First-principles data

- amorphous gallium zinc oxide with an atomic Ga:Zn ratio of 5:1, Ga atom (neighbours O at 1.92, 1.94, 2.01 and 2.11 Å; H at 1.71 Å; nearest metal Ga at 2.85 Å; 1.71 Å from the defect) at interstitial H (charge -1; as H on metal; nearest metals Ga at 1.7 Å, Zn at 1.7 Å, Ga at 3.0 Å, Ga at 3.1 Å and Ga at 3.2 Å): r²SCAN ΔSCF (remark: not checked against measurements; a learned potential made the glass; usually not the lowest form at this charge; includes a lasting rearrangement of the glass; without the cell's charged background, about 0.2 eV higher per unit of positive charge) gallium 2p core-level binding energy minus its mean value in the film without defects 0.21 eV